Relaxed structures from a DFT study of atomic Br adsorbed on bare monoclinic ZrO2(-111)

They can include metastable forms and reference structures, such as a clean host or a free molecule. Learned potentials proposed many of the starting structures, and made any amorphous part.

A slab (BrO72Zr36, net moment 1 μB), relaxed in r2SCAN+rVV10 with the first 36 atoms held:
109
Lattice="11.9703 0 0 -4.9808 11.1149 0 0 0 26" pbc="T T F"
O 8.003 3.232 5
O 2.352 6.937 5
O -3.298 10.642 5
O 10.682 0.442 5.446
O 5.032 4.147 5.446
O -0.619 7.852 5.446
O 4.436 0.532 5.537
O -1.214 4.237 5.537
O 5.106 7.942 5.537
O 8.232 0.659 5.926
Zr 9.528 2.347 5.899
O 2.582 4.364 5.926
Zr 3.877 6.052 5.899
O -3.069 8.069 5.926
Zr -1.773 9.757 5.899
O 1.8 2.027 6.142
O 8.12 5.732 6.142
O 2.47 9.437 6.142
Zr 3.832 2.599 6.155
Zr -1.819 6.304 6.155
Zr 4.501 10.009 6.155
Zr 6.307 0.128 6.431
Zr 0.589 0.353 6.428
Zr 0.657 3.833 6.431
Zr 6.909 4.058 6.428
Zr 6.976 7.538 6.431
Zr 1.258 7.763 6.428
O 5.876 2.143 6.948
O 0.226 5.848 6.948
O 6.546 9.553 6.948
O -0.562 2.257 7.149
O 5.758 5.962 7.149
O 0.108 9.667 7.149
O 8.593 3.098 7.498
O 2.943 6.803 7.498
O -2.708 10.508 7.498
O 3.777 2.954 8.136
O -1.877 6.663 8.141
O 4.443 10.369 8.133
O 6.688 0.215 8.51
O 1.047 3.917 8.508
O 7.367 7.626 8.514
O 0.242 0.299 8.742
O 6.565 4.012 8.735
O 0.907 7.715 8.738
Zr 5.542 2.068 9.046
Zr -0.105 5.769 9.039
Zr 6.213 9.476 9.051
O 4.248 0.471 9.216
O -1.398 4.173 9.187
O 4.92 7.88 9.188
Zr -0.276 2.285 9.291
Zr 6.042 5.997 9.288
Zr 0.388 9.705 9.304
Zr 8.622 3.613 9.515
Zr 2.966 7.32 9.514
Zr -2.686 11.007 9.53
O 9.746 1.717 9.615
O 4.091 5.429 9.604
O -1.563 9.126 9.612
Zr 8.445 0.123 9.749
Zr 2.801 3.835 9.748
Zr -2.857 7.539 9.771
O 1.792 1.883 10.071
O 8.101 5.6 10.081
O 2.437 9.306 10.074
O 7.299 1.982 10.29
O 1.649 5.69 10.29
O -4.01 9.389 10.311
O 4.576 2.956 10.658
O -1.087 6.62 10.662
O 5.198 10.319 10.654
O -0.231 2.829 11.301
O 6.07 6.52 11.309
O 0.405 10.21 11.333
O 8.918 3.634 11.645
O 3.262 7.347 11.647
O -2.38 11.041 11.698
O 2.472 3.769 11.843
O 8.11 0.058 11.856
O -3.172 7.475 11.882
Zr 1.451 1.837 12.365
Zr 7.697 2.075 12.364
Zr 7.758 5.559 12.382
Zr 2.059 5.771 12.368
Zr 2.085 9.257 12.389
Zr -3.641 9.495 12.418
O 0.175 0.19 12.49
Zr 4.523 3.336 12.635
Zr -1.096 6.909 12.635
Zr 5.162 10.716 12.63
O 6.561 3.885 12.658
O 0.91 7.553 12.686
O 5.776 1.558 12.882
Zr -1.183 3.511 12.909
O 0.138 5.201 12.887
Zr 5.132 7.269 12.906
O 6.422 8.968 12.891
Zr -0.497 11.031 12.951
O -1.604 8.979 13.171
O 9.56 1.661 13.268
O 3.338 1.818 13.332
O 3.921 5.38 13.268
O -2.327 5.412 13.361
O 3.972 9.157 13.353
O 0.342 2.617 13.804
O 6.665 6.388 13.803
O 1.023 10.104 13.822
Br -2.635 10.19 15.018

A slab (BrO72Zr36, net moment 1 μB), relaxed in r2SCAN+rVV10 with the first 36 atoms held:
109
Lattice="11.9703 0 0 -4.9808 11.1149 0 0 0 26" pbc="T T F"
O 8.003 3.232 5
O 2.352 6.937 5
O -3.298 10.642 5
O 10.682 0.442 5.446
O 5.032 4.147 5.446
O -0.619 7.852 5.446
O 4.436 0.532 5.537
O -1.214 4.237 5.537
O 5.106 7.942 5.537
O 8.232 0.659 5.926
Zr 9.528 2.347 5.899
O 2.582 4.364 5.926
Zr 3.877 6.052 5.899
O -3.069 8.069 5.926
Zr -1.773 9.757 5.899
O 1.8 2.027 6.142
O 8.12 5.732 6.142
O 2.47 9.437 6.142
Zr 3.832 2.599 6.155
Zr -1.819 6.304 6.155
Zr 4.501 10.009 6.155
Zr 6.307 0.128 6.431
Zr 0.589 0.353 6.428
Zr 0.657 3.833 6.431
Zr 6.909 4.058 6.428
Zr 6.976 7.538 6.431
Zr 1.258 7.763 6.428
O 5.876 2.143 6.948
O 0.226 5.848 6.948
O 6.546 9.553 6.948
O -0.562 2.257 7.149
O 5.758 5.962 7.149
O 0.108 9.667 7.149
O 8.593 3.098 7.498
O 2.943 6.803 7.498
O -2.708 10.508 7.498
O 3.772 2.965 8.144
O -1.874 6.66 8.137
O 4.449 10.376 8.135
O 6.693 0.215 8.511
O 1.052 3.923 8.516
O 7.362 7.624 8.507
O 0.246 0.31 8.741
O 6.56 4.011 8.737
O 0.912 7.707 8.743
Zr -0.108 5.768 9.048
Zr 6.21 9.48 9.047
Zr 5.532 2.073 9.058
O 4.248 0.469 9.191
O -1.403 4.179 9.186
O 4.915 7.887 9.187
Zr -0.273 2.3 9.29
Zr 6.041 5.998 9.288
Zr 0.392 9.7 9.286
Zr 8.616 3.612 9.515
Zr 2.97 7.314 9.517
Zr -2.683 11.02 9.516
O 9.746 1.725 9.614
O 4.092 5.432 9.618
O -1.562 9.127 9.598
Zr 8.449 0.132 9.749
Zr 2.82 3.823 9.79
Zr -2.853 7.536 9.75
O 1.781 1.901 10.093
O 8.095 5.598 10.071
O 2.455 9.304 10.063
O 7.3 1.984 10.292
O 1.642 5.674 10.315
O -4.011 9.383 10.29
O 4.558 2.922 10.679
O -1.095 6.636 10.67
O 5.229 10.345 10.669
O -0.244 2.849 11.303
O 6.079 6.557 11.299
O 0.421 10.213 11.302
O -2.394 11.022 11.63
O 8.907 3.645 11.652
O 3.255 7.354 11.659
O 8.113 0.066 11.851
O 2.51 3.779 11.929
O -3.187 7.472 11.856
Zr 1.433 1.852 12.378
Zr 7.686 2.076 12.367
Zr 7.739 5.554 12.371
Zr 1.986 5.798 12.377
Zr 2.111 9.264 12.367
Zr -3.612 9.485 12.365
O 0.221 0.193 12.61
O 6.533 3.874 12.626
Zr -1.162 7.013 12.65
O 0.871 7.594 12.622
Zr 5.179 10.747 12.645
Zr 4.529 3.224 12.734
O 5.766 1.521 12.887
Zr -1.194 3.561 12.907
O 0.096 5.262 12.912
Zr 5.164 7.334 12.9
O 6.447 8.998 12.93
Zr -0.529 10.925 12.908
O 3.303 1.651 13.328
O 9.558 1.674 13.264
O 3.9 5.534 13.299
O -1.746 9.073 13.276
O 3.988 9.195 13.348
O -2.355 5.462 13.353
O 0.329 2.668 13.8
O 6.66 6.398 13.792
O 1.017 10.063 13.8
Br 4.223 4.194 15.333
